Simulation summary

Q: What does the Boltzmann equation for a metal (on r2SCAN's electron-phonon coupling, with PBEsol's spin-orbit correction) give for Sn₂Te₃ (#164)?
A: The conduction-electron mean free path at 300 K calculated with r2SCAN plus any correction for spin-orbit interaction is 4.0 nm, the r2SCAN electron-phonon resistivity at 300 K, SOC-corrected where applicable is 69.30 μΩ-cm, the 300 K resistivity of 8-nm-wide square nanowires from r2SCAN, corrected for spin-orbit interaction where applicable is 93.8 μΩ-cm, the r2SCAN Drude scattering time τ of electrons at 300 K, including any SOC correction is 5.6 fs, the ratio of the resistivity along the least conductive direction to that along the most conductive is 1.08 and the electrical resistivity due to phonon scattering at 300 K along the least resistive direction is 67.60 μΩ-cm.

Task: estimate the r²SCAN result for V₄GaGeC₂ (#187).
Answer: G-modulus 123 GPa and modulus of elasticity in tension 305 GPa